According to HSE06@PBE, cubic SnCs<sub>2</sub>Br<sub>6</sub> (lattice parameters set to Cs<sub>2</sub>SnCl<sub>6</sub> values) has a theoretical band gap of 2.15 eV.

At the HSE06 hybrid DFT level, an atomically thin sheet of MoWS<sub>4</sub> (-1.5% in-plane biaxial strain) shows a theoretical band gap of 2.40 eV.